Computed values

Formula; Space group; Case; Method; Remark; Result
Co4In4Sn2BiSb; Pm, monoclinic; -; r2SCAN-L; doubtful: it includes the strain energy of another functional's geometry; energy of mixing from Co2In2SnSb and Co2In2SnBi in the R3m structure 0.401 meV/atom
TiV2C (titanium vanadium carbide); Cmcm, orthorhombic; -; rMS-RPBEl; doubtful: it includes the strain energy of another functional's geometry; energy of formation -0.41 eV per atom
Zr4AuGe (zirconium gold germanide); P4/mcc, tetragonal; (101) slab, 6.3 Å film; SCAN+rVV10; doubtful: it includes the strain energy of another functional's geometry; surface energy 1.98 J/m²
intermetallic CaAg2In; Fm-3m, cubic; -; HSE06; -; "density of states within about 0.2 eV of the Fermi level 0.364 states/eV per atom; mean Fermi velocity 9.274 10⁵ m/s"
Ba4Ta2O9 (barium tantalum oxide); P63/m, hexagonal; P_{O} center (4-fold site), 1 in 18; HSEsol; doubtful: differences from other cells or methods may come from unequal k-meshes, smearings or other settings; largest spin moment on one atom 0.510 μB
CdHgZn2S4; P-42m; neutral Hg vacancy, 32-atom cell; r2SCAN; doubtful: the moment doesn't fit the electron count, so bands are partly filled on this k-mesh; "calculated widest gap near the Fermi level 1.436 eV; calculated gap between filled and empty levels 0.000 eV"
Fe2Co2Al7; C2/m; (010) surface, 7.4 Å film; PBEsol; -; net moment 0.32 μB per atom
intermetallic Mg4IrRh3; R-3m, rhombohedral; Al_{Mg} center (next to 3 Ir and 5 Rh), 1 in 16; r2SCAN+rVV10; doubtful: it includes the strain energy of another functional's geometry; substitution energy -1.82 eV
intermetallic TiRhCuSn; F-43m, cubic; -; r2SCAN; -; "lattice constant a 6.261 Å; density 9.014 g/cm³; mean distance to the nearest neighbour 2.711 Å; shortest distance between two atoms 2.711 Å"
intermetallic Ti3Co2Au3; P-62m, hexagonal; (10-10) slab, 11.8 Å film; vdW-DF3-opt2; doubtful: it includes the strain energy of another functional's geometry; surface energy 2.55 J/m²
Cu3Nb2O8; P-1; -; PBEsol+DMFT; not the ground state; "largest lasting moment of a d shell in the paramagnet 0.926 μB; largest instantaneous moment of a d shell 0.979 μB"
Bi3SeS3; P21/m, monoclinic; Cl_{Se} center, 1 in 4; PBEsol; doubtful; density of states within about 0.4 eV of the Fermi level 0.253 states/eV per atom
BeCdSe2; Pmc21; (010) surface, 13.9 Å film; r2SCAN+D3(BJ); -; ionization potential 5.68 eV
alpha2-trititanium aluminide; -; Ir_{Ti} center, 1 in 18; LDA; doubtful: it includes the strain energy of another functional's geometry; substitution energy -1.00 eV
Ca2MgInO (calcium magnesium indium oxide); P4/mmm, tetragonal; -; LDA; -; density of states within about 0.4 eV of the Fermi level 0.321 states/eV per atom
zirconium titanate; Cm, monoclinic; -; SevenNet-l3i5 (machine-learned potential); -; volume 13.8 Å³ per atom